DFT-LDA gives NiCoRu(100) surface (C2/m) (film thickness 20.9 Å) a net spin moment of 0.5 μB per atom. r2SCAN+SOC gives platinum silicide(110) surface (I4/mcm) (film thickness 11.6 Å) (remark: doubtful: it includes the strain energy of another functional's geometry) a γ_surf of 1.0 J/m2. vdW-DF3-opt1 predicts that In2La3Ge(10-10) surface (P-3m1) (film thickness 4.7 Å) has a DOS within ~0.2 eV of EF of 1.472 states/eV per atom. HSEsol predicts that a (001) thin film of gallium dibromide (around 10 Å in thickness) has a theoretical energy band gap of 3.9 eV. r2SCAN+SOC gives Ti2Ru (Cmcm) (remark: doubtful: it includes the strain energy of another functional's geometry) a ΔHf of -0.6 eV atom⁻¹. HSEsol gives an atomically thin sheet of CuP2BiSe6 (R-3) (1L) (remark: doubtful) a CBM depth below vacuum of 4.1 eV. PET-OMat-S+D3(BJ) (machine-learned potential) gives AgScSe2 (P2_12_12_1) a cell volume per atom of 21 A^3/atom. AM05 predicts that Hf substituting for Sc (site 2 of 4) in Sc9ZrIn2 (P4/mmm) (11.1% Hf) has a DOS within ~0.4 eV of EF of 1.320 states/eV per atom.